At the DFT (r2SCAN) level, LiReO4 [F-43m] shows an enthalpy of formation of -2.0 eV/atom. Measurements on LiReO4 (phase not stated) find a formation enthalpy of -1060.4 kJ/mol, or -1.8317 eV/atom (298.15 K).

At the DFT (r2SCAN) level, SrBiO3 [R3] shows an enthalpy of formation of -2.0 eV/atom.

At the r2SCAN+rVV10 level, Cs4HgP2 [R-3m] shows an enthalpy of formation of -0.5 eV/atom.

According to DFT (r2SCAN), SrIrN [P42/mmc] has an enthalpy of formation of -0.7 eV/atom.

At the DFT (r2SCAN) level, Lu3NiGa5 [P-62m] shows an enthalpy of formation of -0.7 eV/atom.

According to r2SCAN+D4, ScGe2F7 [C2] has an enthalpy of formation of -3.0 eV/atom.

According to r2SCAN+D4, NbAsBr [C2/m] has an enthalpy of formation of -0.8 eV/atom.

At the DFT (r2SCAN) level, La5Sn3 [I4/mcm] shows an enthalpy of formation of -0.8 eV/atom.

At the r2SCAN+rVV10 level, LaPt [Fm-3m] shows an enthalpy of formation of -1.2 eV/atom. In experiments on LaPt (Cmcm), the formation enthalpy is -199 kJ/mol (298 K, high temperature calorimetry).

According to DFT (r2SCAN), LiAuGa [F-43m] has an enthalpy of formation of -0.4 eV/atom.

According to DFT (r2SCAN), Li2IrPd [R-3m] has an enthalpy of formation of -0.3 eV/atom.

According to r2SCAN+rVV10, K3TaO4 [C2/m] has an enthalpy of formation of -2.5 eV/atom.